Calculated properties

* (101) surface of α-cristobalite SiO2 with a single-silanol density of 4.9 nm⁻², intact adsorbed SiMe3(OH), surface concentration Γ = 0.61 nm⁻²: r2SCAN on r2SCAN+rVV10 geometries ΔE_vac relative to the adsorbate-free surface -0.38 eV
* clean (-111)-oriented monoclinic HfO2 surface, intact adsorbed dicobalt hexacarbonyl tert-butylacetylene, surface concentration Γ = 0.76 nm⁻²: r2SCAN on r2SCAN+rVV10 geometries (remark: at best metastable, as a reacted form is lower) ΔE_vac relative to the adsorbate-free surface -0.06 eV
* hydroxylated β-Ga2O3(010), with 5.8 terminal OH and 5.8 bridging OH per nm², adsorbed product of the step O-H* + MgCp2 → O-Mg(C5H5)* + CpH, coverage 0.73 per nm²: r2SCAN on r2SCAN+rVV10 geometries (remark: the product may have lower forms) ΔE_vac relative to the adsorbate-free surface 0.26 eV
* hydroxylated m-ZrO2(-111) at a bridging OH coverage of 4.5 nm⁻², intact adsorbed H2O2, surface concentration Γ = 0.75 nm⁻²: r2SCAN on r2SCAN+rVV10 geometries (remark: at best metastable, as a reacted form is lower; a bond of the surface opens) ΔE_vac relative to the adsorbate-free surface 0.34 eV
* clean Ge(100)-p(2×2) with buckled dimers, intact adsorbed SiHMe3, surface concentration Γ = 0.78 nm⁻²: r2SCAN on r2SCAN+rVV10 geometries ΔE_vac relative to the adsorbate-free surface -0.75 eV
* H-terminated Si0.5Ge0.5(100)-(2×1) (one H per dimer atom), adsorbed product of the step Si-H* + SiH2(NEt2)2 → Si-SiH2(NEt2)* + HNEt2, surface concentration Γ = 0.82 nm⁻²: r2SCAN on r2SCAN+rVV10 geometries (remark: one random arrangement of the alloy; the product may have lower forms) ΔE_vac relative to the adsorbate-free surface -0.31 eV
* bare a-Al2O3, reacted WF6 (split into F5W (on Al and O) and F (on Al)), surface concentration Γ = 0.90 nm⁻²: r2SCAN on r2SCAN+rVV10 geometries (remark: one small patch, and a learned potential made the glass; other products may be lower) ΔE_vac relative to the adsorbate-free surface 0.28 eV
* clean (110)-oriented GaAs surface, reacted SiH2I2 (split into H2ISi (on As) and I (on Ga)), surface concentration Γ = 0.74 nm⁻²: r2SCAN on r2SCAN+rVV10 geometries (remark: other products may be lower) ΔE_vac relative to the adsorbate-free surface 0.01 eV